HSE06 gives an interstitial Fe atom (Fe(i)) in monoclinic hafnium dioxide in P2_1/c, monoclinic (charge +1, spin 3/2, about Ci symmetry, nucleus: Fe with 4 O at 2.01 to 2.04 Å and 2 Hf at 2.48 Å, part of the defect and with the most spin) (remark: transition-metal guests' couplings missed their lab check; the orbital term is left out, and may be large) an isotropic component of the ⁵⁷Fe A tensor of -20.8 MHz and an iron-57 axial hyperfine constant (A∥ − A_iso)/2 of -8.51 MHz.
PBEsol on HSE06 geometries predicts that Fe on Si's site in diamond cubic Si in Fd-3m (charge 0, spin 2, about Cs symmetry, nucleus: Fe with 4 Si at 2.39 to 2.44 Å, part of the defect and with the most spin) (remark: transition-metal guests' couplings missed their lab check; not a gapped ground state in this method; the orbital term is left out, and may be large) has an isotropic component of the ⁵⁷Fe A tensor of -3.18 MHz and an iron-57 axial hyperfine constant (A∥ − A_iso)/2 of -1.06 MHz.
HSE06 predicts that Fe replacing Si (FeSi) in 4H-silicon carbide (4H polytype, charge -1, spin 5/2, on the hexagonal site of Si, about C3v symmetry, nucleus: Fe with 4 C at 2.00 to 2.01 Å, part of the defect and with the most spin) (remark: transition-metal guests' couplings missed their lab check; the orbital term is left out, and may be large) has an isotropic component of the ⁵⁷Fe A tensor of -10.6 MHz and an iron-57 axial hyperfine constant (A∥ − A_iso)/2 of 0.01 MHz.